{"compound": "Nb₂O₁₃Se₄", "space_group": "Pc, no. 7", "method": "DFT-HSE06", "magnetic moment [Bohr magnetons per atom]": 0.0}